## Au₇Cu (C2/m, #12), (100) plane strained biaxially by +2%
MACE-MPA-0 (machine-learned potential) results
V/N: 17.7 A^3/atom

## PdIn (P-3m1, #164)
GGA-PBE results
V/N: 20.1 A^3/atom